BEEF-vdW predicts that chlorine replacing tellurium (site 1 of 2) in ordered Sc₃AsTe₁.₅Se₀.₅ (P-1, No. 2) (1 in 9) (remark: doubtful: it includes the strain energy of another functional's geometry) has a substitution energy of -0.32 eV. PET-OMat-S (machine-learned potential) gives La substituting for Sr (next to 12 Al, 1 Ca and 3 Sr) in Sr3CaAl8 (Cm) (1 in 9) a substitution energy of -0.79 eV. DFT (PBEsol) gives manganese replacing tungsten (next to 8 W) in Mo₂W₃Nb (P4/mmm, No. 123) (1 in 12) a substitution energy of 0.66 eV. r2SCAN meta-GGA predicts that C substituting for B in AlB2-type MgB2 (P6/mmm) (1 in 48) has a substitution energy of 0.06 eV.